Computed values

Ta3W4Mo2 intermetallic (P-3m1), (0001) slab, slab thickness = 16.5 Å by HSE06 (remark: doubtful: it includes the strain energy of another functional's geometry) => surface energy per unit area 3.67 J m⁻²